- Ta2Nb (space group P-3m1), (10-10) surface plane, slab thickness = 12.0 Å: SCAN work function 3.90 eV
- CaMgGa3 (space group I-4m2), (100) surface plane, slab thickness = 8.5 Å: r²SCAN work function 3.74 eV